DFT results

At the r²SCAN level, GeTi$_5$ (P$\bar{6}$2m) shows a volume per atom of 16 Å^3/atom. According to r²SCAN, Ag$_2$NiSn$_4$ (C2/m) has a DOS near E$_F$ (about ±0.2 eV) of 0.356 states/eV per atom, an arithmetic mean of the Voigt and Reuss shear moduli of 31.54 GPa, a Young's modulus (Voigt–Reuss–Hill average) of 83.05 GPa, a polycrystalline Poisson's ratio ν (Hill average) of 0.317, a polycrystalline longitudinal sound velocity of 3.768 km s⁻¹ and a polycrystalline shear wave velocity of 1.952 km s⁻¹. According to SCAN, Ge$_4$Si$_3$ (C2/m) has a hole eff. mass (directional harmonic avg.) of 0.149 m₀. According to LDA (VWN), Fe$_2$InSi (P4/mmm) (on the lattice of Fe2AlSi) has a calculated band-gap energy of 0.0 eV. At the rVV10 level, Bi$_3$S$_4$ (R$\bar{3}$m) (-1.6% biaxial strain in the (0001) plane) (remark: doubtful) shows a strain-induced change in total energy of 3.706 meV atom⁻¹. At the PET-OMAD-S (machine-learned potential) level, Hg2Zn5S7 (R3m) shows a ΔH$_f$ of -0.6 eV per atom. At the MACE-MPA-0 (machine-learned potential) level, plutonium diselenide (P4/nmm) (+0.5% biaxial strain in the (001) plane) shows a strain-induced change in total energy of 0.539 meV atom⁻¹ and an average in-plane normal stress (+ tensile, − compressive) of 0.740 GPa. According to GFN1-xTB (tight binding), Ge5Si10C (P3m1) (-1% biaxial strain in the (0001) plane) has a volume per atom of 21 Å^3/atom.